DFT results

## cesium calcium arsenide Cs5Ca2As2 (I4/mmm)
r²SCAN+rVV10 results
average volume per atom: 55.8 Å³/atom

## CaMgPd (Pnma), interstitial H
r2SCAN results
E_bind (single H interstitial): 0.16 eV
excess volume of the cell with one added H atom over the pristine cell: 2.2 Å^3
M_tot(host cell + one H atom) − M_tot(host cell): 0.00 μB

## Ag2CdGeSe4 (I-4), neutral germanium monovacancy (VGe), Ge-rich
r²SCAN+rVV10 results
ΔE_f: 3.24 eV

## Ti3GeSiN6 (P21/m)
r2SCAN results
average volume per atom: 10.4 Å³/atom

## yttrium cobalt silicide YCo2Si4 (R-3m)
r2SCAN results
volumetric mass density: 5.25 g cm⁻³
cohesion energy: 5.23 eV/atom
total DOS at the Fermi energy: 0.251 per eV per atom

## Be(BH4)F (Cmc21)
r²SCAN+rVV10 results
volumetric mass density: 1.10 g cm⁻³
decomposition energy ΔE_d (compound minus competing phases): 33 meV/atom
cohesion energy: 3.73 eV/atom

## Ba2O7Ra2 (P4/nmm)
r²SCAN+rVV10 results
formation energy: -2.21 eV/atom

## strontium yttrium zinc sulfide SrY11Zn2S10 (P2_1/m)
r2SCAN results
average volume per atom: 22.3 Å³/atom

## potassium mercury gallium sulfide KHg4Ga5S12 (P1)
r2SCAN results
static ε_r: 13.0

## lead bismuth telluride Pb8Bi9Te9 (C2/m), (100) slab
r²SCAN+rVV10 results
surface energy: 0.34 J/m^2

## Li2AgI3 (Cmc21)
r²SCAN+rVV10 results
average volume per atom: 32.8 Å³/atom

## SiN2 (Pa-3)
HSE06 results
calculated minimum direct energy gap: 7.34 eV

## iron cobalt silicide FeCo3Si8 (Pm-3m)
r2SCAN results
net magnetization: 0.00 Bohr magnetons per atom

## magnesium gallium telluride MgGa2Te4 (Pc)
r2SCAN results
formation energy: -0.59 eV/atom

## lithium indium iodide LiInI2 (I-42d), (310) slab
r²SCAN+rVV10 results
remark: perhaps lowered by a distortion
surface energy: 0.19 J/m^2

## Al5O6(AsO4) (Pmn21)
HSE06 results
calculated energy band gap: 5.72 eV

## ordered Ga0.25Al0.75GeAsO6 (P-3)
r2SCAN results
r2SCAN-calculated ε_inf: 3.75

## niobium technetium oxide NbTcO6 (P-42_1m)
r²SCAN+rVV10 results
average volume per atom: 12.0 Å³/atom

## K2S3O6 (potassium trithionate) (Pnma)
r2SCAN results
net magnetization: 0.00 Bohr magnetons per atom

## Ca2AlTaO6 (P21/c)
r²SCAN, of the electrons alone, at long wavelengths results
optical birefringence: 0.014
optical refractive index: 2.000

## As4NaSi10 (C2/m)
r2SCAN results
net magnetization: 0.00 Bohr magnetons per atom

## As7Li2Te12 (Cm), (001) slab
r2SCAN results
surface energy: 0.07 J/m^2

## ZrPt5Al (P4/mmm)
r2SCAN results
modulus of rigidity: 93 GPa
Young's modulus (Y): 243 GPa

## barium thulium copper sulfide BaTmCuS3 (P2_1/m)
HSE06 results
remark: 4f levels left out
calculated energy band gap: 1.69 eV

## TlY3F10 (Fm-3m)
r2SCAN results
formation energy: -4.13 eV/atom

## zinc beryllium telluride ZnBeTe2 (I-42d)
r²SCAN+rVV10 results
net magnetization: 0.00 Bohr magnetons per atom

## rhenium nitride Re2N3 (Cmcm)
r2SCAN results
volumetric mass density: 12.85 g cm⁻³
cohesion energy: 5.67 eV/atom
total DOS at the Fermi energy: 0.414 per eV per atom

## TlSc3O5 (Pnma), (100) surface
r2SCAN results
E_vac − E_VBM: 5.37 eV

## Ge2Sb2Se5 (P-3m1)
r²SCAN+D4 results
net magnetization: 0.00 Bohr magnetons per atom

## intermetallic HfIrGa5 (P4/mmm), (102) slab
r2SCAN results
surface energy: 1.05 J/m^2

## zirconium vanadium germanide ZrVGe (P4/nmm)
r2SCAN results
volumetric mass density: 7.00 g cm⁻³
decomposition energy ΔE_d (compound minus competing phases): -87 meV/atom
cohesion energy: 5.50 eV/atom
total DOS at the Fermi energy: 0.43 per eV per atom

## As7Cu3LiO32SSr8 (Pm)
r²SCAN+U results
remark: the magnetic order is undecided
largest atomic magnetic moment: 0.71 μB
μ_0M_s: 0.01 T
energy by which FM order is favored over the best competing order: -7 meV per magnetic atom